Computed values

* O vacancy with 2 added H atoms near the amorphous HfO₂/amorphous InGaZn₄O₇ interface, z = 0.2 Å into amorphous HfO₂, with z = 0 at interface 1: r²SCAN (remark: one site in one model; one charge is only metastable; the passivant doesn't stay bonded at the defect; the defect moves or rebonds away from this site; a nearby site is lower; a lower state of another sort isn't counted; includes a wider rearrangement of the stack; the same calculation in HSE06 missed its lab check) transition level above valence band of amorphous InGaZn4O7 (+4/+2) 2.34 eV
* an O vacancy with added 2 H near the interface of amorphous Al2O3 on amorphous InGaZn4O7, 6.4 Å into the amorphous InGaZn4O7 from interface 1: HSE06 (remark: one site in one model; one charge is only metastable; the glass itself may hold the carrier; the passivant doesn't stay bonded at the defect; a nearby site is lower; a lower state of another sort isn't counted; includes a wider rearrangement of the stack; this method missed its lab check) transition level above valence band of amorphous InGaZn4O7 (+2/0) 2.84 eV